Relaxed structures from a DFT study of the aqueous cleavage of the Ta-N bond of TaO(OH)2-NHTaO(OH)2 (a cluster model of the oxidised surface of a nitride of Ta) by HF2⁻; 3 further explicit waters

They can include metastable forms and fragments. Learned potentials proposed many of the starting structures.

An intermediate (2 F, 12 H, 1 N, 9 O and 2 Ta atoms, charge -1, singlet), relaxed in B3LYP-D4 in a continuum of water:
26
pbc="F F F"
O 2.881 2.082 -0.014
Ta 1.781 0.718 0.198
O 2.675 -0.657 1.346
O 0.584 1.32 1.645
N 0.039 1.08 -1.092
Ta -1.661 -0.4 -0.946
O -3.217 -1.553 -1.119
O -0.357 -1.594 -1.682
O -1.245 -0.838 0.891
F -2.145 0.368 -2.72
F -2.6 1.189 -0.192
O 0.7 -2.54 1.676
O -1.373 3.317 1.18
O 2.081 -0.598 -1.31
H -3.815 -1.6 -1.88
H -0.157 0.707 1.815
H -0.327 2.015 -0.893
H 0.618 -1.396 -1.639
H -0.564 -1.511 1.165
H 0.351 1.106 -2.067
H 3.06 -0.349 2.182
H 2.889 -1.131 -1.258
H -1.942 2.686 0.701
H 0.847 -3.246 1.029
H 1.486 -1.945 1.59
H -0.589 2.769 1.395

An intermediate (2 F, 12 H, 1 N, 9 O and 2 Ta atoms, charge -1, singlet), relaxed in B3LYP-D4 in a continuum of water:
26
pbc="F F F"
O 0.896 2.169 0.59
Ta 1.948 0.453 0.442
O 2.061 -1.575 0.427
O 0.239 -0.143 2.019
N 0.489 0.031 -1.234
Ta -1.445 -1.078 -1.137
O -3.056 -2.152 -1.325
O -0.375 -2.411 -0.261
O -1.951 -0.173 0.514
F -0.93 -1.651 -2.966
F -2.114 0.549 -2.055
O -1.788 2.484 0.792
O 2.923 0.659 2.166
O 3.285 0.915 -0.616
H -3.334 -2.738 -2.044
H 0.401 -0.995 2.453
H 0.297 0.928 -1.688
H -2.073 3.002 0.024
H -2.076 0.813 0.578
H 1.059 -0.485 -1.912
H 0.559 -2.226 0.041
H -0.645 -0.232 1.57
H 1.228 2.905 0.055
H -0.799 2.42 0.709
H 2.744 -1.961 -0.14
H 2.457 0.492 2.998

An intermediate (2 F, 12 H, 1 N, 9 O and 2 Ta atoms, charge -1, singlet), relaxed in B3LYP-D4 in a continuum of water:
26
pbc="F F F"
O 0.73 -1.24 3.251
Ta 0.804 0.13 1.904
O 2.154 1.244 2.773
O 2.102 -0.674 0.683
N -0.577 -0.877 0.464
Ta -0.756 -0.651 -1.778
O -2.002 -2.153 -1.794
O -1.958 0.742 -1.346
O -0.858 -0.671 -3.761
F -1.781 2.427 0.514
F 0.77 -1.946 -1.61
O 0.721 1.811 0.425
O 0.765 0.666 -1.921
O -0.81 1.016 2.503
H 2.577 2.028 2.395
H 1.879 -1.113 -0.156
H -1.52 -0.761 0.842
H -1.849 -3.07 -2.064
H -0.315 -0.031 -4.245
H -0.362 -1.871 0.59
H -0.205 2.197 0.415
H -1.956 1.434 -0.601
H 1.644 0.351 -2.178
H 0.861 1.473 -0.508
H 1.32 -2.006 3.314
H -1.38 1.546 1.889

An intermediate (2 F, 12 H, 1 N, 9 O and 2 Ta atoms, charge -1, singlet), relaxed in B3LYP-D4 in a continuum of water:
26
pbc="F F F"
O 0.55 -2.789 -0.822
Ta -0.646 -1.533 -1.157
O -1.158 -1.195 0.944
O -0.382 -1.331 -3.086
N 0.676 0.205 -0.809
Ta 1.674 1.043 1.053
O 2.677 1.678 2.629
O 2.4 2.493 -0.034
O 1.133 -0.639 2.035
F -2.399 1.041 1.036
F 3.143 -0.109 0.37
O -2.123 0.336 -1.39
O -0.01 1.833 1.405
O -2.324 -2.568 -1.215
H -1.722 -0.376 1.098
H -0.904 -0.684 -3.583
H 1.458 0.023 -1.446
H 3.227 2.51 -0.537
H -0.315 -1.052 1.481
H 0.192 1.008 -1.224
H -2.971 0.132 -1.814
H 2.612 1.2 3.47
H -0.978 1.598 1.269
H -2.343 0.72 -0.485
H 1.725 -1.405 2.04
H -3.193 -2.141 -1.227

The products' complex (2 F, 12 H, 1 N, 9 O and 2 Ta atoms, charge -1, singlet), relaxed in B3LYP-D4 in a continuum of water:
26
pbc="F F F"
O 1.052 -3.728 -0.284
Ta 0.782 -2.04 -0.762
O -0.798 -1.639 0.335
O 0.251 0.096 -1.616
N -0.803 -2.609 -2.346
Ta -0.545 2.095 1.815
O 0.555 3.585 2.427
O 0.872 0.84 1.893
O -0.171 2.234 -0.184
F -1.905 0.693 1.297
F -1.981 3.399 1.359
O 1.995 -2.022 -2.341
O -1.289 1.833 3.631
O 2.038 -1.022 0.433
H 0.212 4.467 2.633
H 0.081 0.905 -1.033
H -1.152 -1.779 -2.834
H -1.619 -3.067 -1.929
H -0.786 2.787 -0.687
H -0.438 -3.242 -3.063
H -1.211 -0.775 0.524
H 2.7 -1.521 0.934
H 0.731 0.426 -2.389
H 1.347 0.147 1.35
H 2.103 -1.288 -2.961
H -2.022 1.224 3.798

The products' complex (2 F, 12 H, 1 N, 9 O and 2 Ta atoms, charge -1, singlet), relaxed in B3LYP-D4 in a continuum of water:
26
pbc="F F F"
O 0.591 1.248 -1.074
Ta -1.217 0.542 -1.293
O -1.694 0.783 0.549
O -2.038 2.166 -1.985
N -0.524 0.354 -3.539
Ta 1.6 -0.615 2.436
O 0.943 -1.414 4.11
O 0.134 0.768 2.474
O 3.213 -1.724 2.534
F 2.313 0.292 0.765
F 2.642 0.81 3.368
O -0.424 -1.307 -1.152
O 0.586 -1.738 1.271
O -2.83 -0.524 -1.85
H -2.399 2.39 -2.853
H 0.272 1.619 2.914
H 0.13 -0.422 -3.667
H -0.954 -2.056 -1.46
H -1.301 0.193 -4.186
H -3.595 -0.017 -2.159
H -1.03 0.811 1.297
H -0.044 1.198 -3.862
H 0.23 -1.616 0.347
H 0.089 -1.138 4.474
H 4.042 -1.509 2.984
H 1.265 0.908 -0.445

The reactants' complex (2 F, 12 H, 1 N, 9 O and 2 Ta atoms, charge -1, singlet), relaxed in B3LYP-D4 in a continuum of water:
26
pbc="F F F"
O 1.194 -0.726 0.818
Ta 1.339 1.269 -0.032
O 1.601 0.322 -1.702
O 0.545 1.781 1.642
N -0.858 0.921 -0.601
Ta -1.599 -1.116 -0.833
O -3.275 -1.112 -1.373
O -1.079 -2.912 -0.357
O -0.584 -1.081 -2.527
F 1.476 -2.972 0.07
F -1.817 1.212 2.495
O 1.364 3.034 -0.823
O -1.961 -0.802 1.256
O 3.213 1.298 0.524
H 0.929 -0.23 -2.164
H -0.353 1.606 2.038
H -0.982 1.374 -1.512
H -0.105 -3.049 -0.161
H -0.983 -0.733 -3.339
H -1.442 1.456 0.048
H 1.366 -1.731 0.454
H -1.751 -1.55 1.836
H -1.913 0.124 1.846
H 1.137 3.834 -0.325
H 0.887 -0.787 1.735
H 3.65 0.568 0.987
